1. B6P5N, sheet: DFT-PBEsol mean in-plane Young's modulus of the sheet 146.9 N/m
2. tin(IV) sulfide, isolated sheet: PET-MAD-S 1.6+D3(BJ) (machine-learned potential) mean in-plane Young's modulus of the sheet 69.33 N/m
3. CdAsO3, isolated sheet: DFT-PBEsol mean in-plane Young's modulus of the sheet 60.52 N/m
4. Si5C3, isolated sheet: DFT-PBE mean in-plane Young's modulus of the sheet 123.2 N/m
5. InGa3Te2SeS, isolated sheet: PET-OMAD-S (machine-learned potential) mean in-plane Young's modulus of the sheet 52.88 N/m, energy of mixing from In4Te2SeS and Ga4Te2SeS as such sheets 16.21 meV/atom
6. AlBN2, sheet: PET-OMat-S (machine-learned potential) mean in-plane Young's modulus of the sheet 144.2 N/m
7. NbSnS4, sheet: PET-MAD-S 1.6 (machine-learned potential) mean in-plane Young's modulus of the sheet 61.24 N/m
8. GaAlTe2, sheet: DFT-PBE mean in-plane Young's modulus of the sheet 54.72 N/m
9. SiGeC2, sheet: PET-MAD-S 1.6 (machine-learned potential) mean in-plane Young's modulus of the sheet 154.5 N/m
10. In3Al2GaS3Se3, isolated sheet: DFT-PBEsol mean in-plane Young's modulus of the sheet 62.79 N/m
11. W3TeSe5, sheet: PET-OMAD-S+D3(BJ) (machine-learned potential) mean in-plane Young's modulus of the sheet 115.6 N/m
12. boron nitride, isolated sheet: DFT-PBEsol mean in-plane Young's modulus of the sheet 277.0 N/m